Simulation summary

| Crystal | System | Functional | Remark | Result |
|---|---|---|---|---|
| fcc Ir Σ9 (114)[1-10] symmetrical tilt grain boundary with Th impurity | solute coverage of one atom per 1.25 nm² | r2SCAN | this method missed its lab check | segregation energy from a substitutional site in bulk Ir (negative if bound) (most stable site) -3.50 eV |
| amorphous phase of In-Ga-Zn-O with 2:1:2 cation stoichiometry | O atom (neighbours Zn at 1.97 Å (which has 4 O), In at 2.13 Å (6 O), Zn at 2.13 Å (4 O), In at 2.15 Å (5 O); 2.89 Å from the defect) at an O vacancy (charge +2; the missing O was bonded to 2 Ga and 1 Zn; nearest metals Zn at 2.1 Å, Ga at 2.3 Å, Ga at 2.8 Å, Zn at 3.1 Å and In at 3.1 Å) | r2SCAN | such values missed their lab check; a learned potential made the glass | quadrupole coupling C_Q of ¹⁷O 3.01 MHz; field-gradient asymmetry η 0.52 |
| gaseous C2H5I | name: iodoethane | binary-encounter-Bethe (BEB) theory on Hartree-Fock orbitals with an ωB97M-V threshold | not checked against measurements | peak total electron-impact ionization cross section 11.1 Å²; electron energy at the peak of the ionization cross section 62 eV |
| bare α-Al2O3(0001) | C atom (in CH3Zn; bonded to 3 H and Zn) of reacted ZnMe2 (split into CH3Zn (on O) and CH3 (on Al)), coverage 0.73 per nm² | r²SCAN on r²SCAN+rVV10 geometries | other products may be lower | Bader charge of C (ground state) -0.36 e; Bader charge of C (with the core hole, counting its charge) -1.16 e; adsorbate's gain of Bader electrons with the core hole (which overstates the charge transfer) 0.16 |
| CH3Cl(ads) → CH3(ads) + Cl(ads) on Al-terminated Al3Ti(110) | - | rev-vdW-DF2 | this method missed its lab check | activation barrier from the adsorbed reactant 0.72 eV; energy of the transition state relative to the gas-phase reactant 0.40 eV |
| Ca + Sc system (two neutral atoms in free space) | ΔE = E_pair − ΣE_atom, lowest electronic state identified | scalar-relativistic LDA | not checked against measurements | interaction energy (1.1 Å apart) 55.11 eV; interaction energy (1.2 Å apart) 36.99 eV; interaction energy (1.3 Å apart) 24.78 eV; interaction energy (1.4 Å apart) 16.41 eV; interaction energy (1.5 Å apart) 10.71 eV; interaction energy (1.6 Å apart) 6.888 eV |
| Ag3 cluster on Ru(0001) | most stable cluster geometry obtained, surface reaction not included | PBEsol | the same calculation in r2SCAN+rVV10 missed its lab check | binding energy per atom against isolated adatoms (positive if bound) 0.12 eV; energy to detach one atom as an isolated adatom 0.24 eV; energy per atom relative to the bulk metal 0.01 eV; binding energy per atom against free atoms (positive if bound) 3.08 eV |
| amorphous phase of In-Ga-Zn-O with 1:1:2 cation stoichiometry | In atom (bonded to 6 O; 3.52 Å from the defect) at an O vacancy holding one H (charge +1; as H on metal; the missing O was bonded to 2 In and 2 Zn; nearest metals In at 1.9 Å, Zn at 2.5 Å, In at 2.6 Å, Zn at 3.0 Å and Zn at 3.4 Å) | HSE06 on r²SCAN geometries | such values missed their lab check, which had only other elements; a learned potential made the glass; the sign means little, as η is near 1 | quadrupole coupling C_Q of ¹¹⁵In -194 MHz |
| Heusler Ni2ScSn | r2SCAN-relaxed structure | r2SCAN | - | ballistic conductance per area (across the (001) plane) 0.525 ×10¹⁵ S/m²; ballistic conductance per area (across the (110) plane) 0.584 ×10¹⁵ S/m²; ballistic conductance per area (across the (111) plane) 0.612 ×10¹⁵ S/m² |
| the aqueous oxidation of the Si-Si bond of SiH2-SiH2 in the ring SiH2(SiH2)3 (a cluster model of amorphous silicon) by H2O2 | 3 further explicit waters, etchant at 1 mol/L, one-step oxidation | ωB97M-V/SMD//B3LYP-D4 | this method missed its lab check | Gibbs energy barrier at 25 °C (largest rise from the reactants or any minimum reached first) 116.2 kJ/mol; log10 of the Eyring rate per bond in s⁻¹ (25 °C, 1 mol/L of etchant) -7.6; log10 of the second-order Eyring rate constant per bond in L mol⁻¹ s⁻¹ (25 °C, dilute limit) -7.6 |
| TaN(100) (cubic, clean, distorted) | O atom (bonded to H and O, and to Ta of the surface) of intact adsorbed H2O2, surface coverage 0.65 nm⁻² | RPBE ΔSCF on r²SCAN+rVV10 geometries | its lab check passed, but had no case like this; the thin slab distorts; the surface is metastable, as it has a lower form; the slab is probably too thin, so it may be 0.4 eV off; at best metastable, as a reacted form is lower | core-level O 1s binding energy (from the Fermi level, calibrated to one measured line) 533.63 eV |
| bcc Mo(110) / MnP-type PdSi(010) junction | lower crystal first, 15:3 ratio of surface cells, max. strain 2.6%, 2° between close-packed directions of adjacent crystals | r2SCAN | an idealized interface | net Bader charge per area of the lower Mo 2.6 e/nm²; net Bader charge per area of the upper PdSi -2.6 e/nm² |